| formula | space group | case | theory | remark | result |
|---|---|---|---|---|---|
| bare diamond(100), with symmetric dimers (2×1) | - | Cl atom (bonded to Hf; Cl-Hf 2.35 Å) of intact adsorbed HfCl4, coverage 0.99 per nm² | r2SCAN on r2SCAN+rVV10 geometries | a lower magnetic state wasn't used | initial-state Bader charge of Cl (no core hole) -0.61 e; q_Bader(Cl) with the core hole (hole charge included) 0.10 e; extra electrons in the adsorbate's Bader volumes with the core hole relative to the ground state (overestimate of charge transfer) 0.29 |
| cubic V | Im-3m, #229 | vacancy-trapped chlorine, Cl in 10-fold V coordination | r²SCAN | run without spin, though r2SCAN would give the crystal moments | Cl Bader charge -1.04 e; volume of the Cl atom's Bader basin 16.4 Å^3 |
| additional Cl atom in a-Ta75Si25 | - | single cell, lowest-energy configuration, local environment Ta (2.39, 2.44, 2.51, 2.51, 2.60, 2.80 Å) | r²SCAN | a most stable site has a host atom moved to another place, and a lower one may have been missed; a learned potential made the glass | net Bader charge of the chlorine atom -0.97 e; Cl partial volume (approx.) 16.9 Å^3; largest single-atom displacement in the host matrix (species: Ta) 2.08 angstrom |
| monoclinic ZrO2(-111) hydroxylated to 4.5 bridged OH groups/nm² | - | Cl atom (bonded to B, and to Zr of the surface; one of 2 alike) of intact adsorbed BCl3, adsorbate coverage of 0.75 per nm² | r2SCAN on r2SCAN+rVV10 geometries | a bond of the surface opens | initial-state Bader charge of Cl (no core hole) -0.71 e; q_Bader(Cl) with the core hole (hole charge included) 0.02 e; extra electrons in the adsorbate's Bader volumes with the core hole relative to the ground state (overestimate of charge transfer) 0.17; spread of the Cl 2p3/2 initial-state shifts across like atoms (highest minus lowest) 0.19 eV |
| (NH2 + H)/GaN(10-10) (one Ga-NH2 bond per top Ga, one N-H bond per top N) | - | Cl atom (bonded to Mo; Cl-Mo 2.56 Å) of intact adsorbed MoO2Cl2, adsorbate coverage of 1.01 per nm² | r2SCAN on r2SCAN+rVV10 geometries | - | initial-state Bader charge of Cl (no core hole) -0.68 e; q_Bader(Cl) with the core hole (hole charge included) 0.03 e; extra electrons in the adsorbate's Bader volumes with the core hole relative to the ground state (overestimate of charge transfer) 0.15 |
| bixbyite-phase Y2O3(111) after hydroxylation, with 3.1 OH/nm² in bridging positions | - | Cl atom (in ClMoO2; bonded to Mo, and to Y of the surface) of reacted MoO2Cl2 (split into ClMoO2 (on O and Y) and Cl (on Y)), adsorbate coverage of 0.52 per nm² | r2SCAN on r2SCAN+rVV10 geometries | other products may be lower | initial-state Bader charge of Cl (no core hole) -0.65 e; q_Bader(Cl) with the core hole (hole charge included) 0.04 e; extra electrons in the adsorbate's Bader volumes with the core hole relative to the ground state (overestimate of charge transfer) 0.27 |
| hydroxylated monoclinic HfO2(001), with 7.6 bridging OH per nm² | - | Cl atom (in CH3AlCl; bonded to Al, and to Hf of the surface; accepting an H bond from O) of the adsorbed product of the step O-H* + AlMe2Cl → O-AlMeCl* + CH4, coverage 0.95 per nm² | r2SCAN on r2SCAN+rVV10 geometries | the product may have lower forms | initial-state Bader charge of Cl (no core hole) -0.78 e; q_Bader(Cl) with the core hole (hole charge included) -0.02 e; extra electrons in the adsorbate's Bader volumes with the core hole relative to the ground state (overestimate of charge transfer) 0.20 |
| bare C54-TiSi2(001) | - | Cl atom (in Cl3W; bonded to W, and to Ti of the surface; one of 2 alike) of reacted WCl6 (split into Cl3W (on Si and Ti) and 3 × Cl (on Ti)), coverage 0.64 per nm² | r2SCAN on r2SCAN+rVV10 geometries | the thin slab distorts; the surface is metastable, as it has a lower form; other products may be lower | initial-state Bader charge of Cl (no core hole) -0.60 e; q_Bader(Cl) with the core hole (hole charge included) -0.05 e; extra electrons in the adsorbate's Bader volumes with the core hole relative to the ground state (overestimate of charge transfer) 0.72 |
| hexagonal TaN | P-6m2, #187 | Cl interstitial defect, lowest-energy site, Cl kicks out N and occupies its site, Cl coordinated by 6 Ta and 4 N, host N displaced off-lattice | r²SCAN | - | Cl Bader charge -0.91 e; volume of the Cl atom's Bader basin 12.9 Å^3 |